crystal & system & functional & remark & band center of the lowest Ta d-derived CB state above the valence-band maximum [eV] & minimum energy of the lowest Ta d level in the CB, measured from the valence band maximum [eV] & E$_{top}$ − E$_{VBM}$ of the lowest Ta d resonance in the conduction band [eV] & occupation of the lowest Ta d level in the conduction band [%] & fraction on Ta of the lowest Ta d level in the conduction band [%] \\
\hline
InGaZnO$_4$ (space group R3m) with 4% Ta substitution on the Ga sublattice (4.9×10²⁰ cm⁻³) & crystal with Ga and Zn in separate layers, periodic array of neutral dopants, at the undoped r2SCAN lattice, no spin-orbit coupling & LAK on r2SCAN geometries & not checked against measurements & 3.90 & 3.85 & 3.93 & 0.0 & 68 \\